First-principles data

We ran r²SCAN+rVV10 on an inhibitor layer of trimethoxy(propyl)silane (bound by Si(nPr)(OMe)3 → SiC6H15O3* + ½ H2) on clean Pt(111) surface (in-plane cell area 1.67 nm², areal density of 0.6 molecules/nm²) and found that its mean d_C-Pt at the adsorbate-surface interface is 2.09 Å, its mean d_O-Pt at the adsorbate-surface interface is 2.34 Å, its average Bader charge on each molecule's largest adsorbed fragment is 0.09 e and its change in the cell's dipole moment from the uninhibited surface (positive if its positive end points outward) is 1.16 e Å.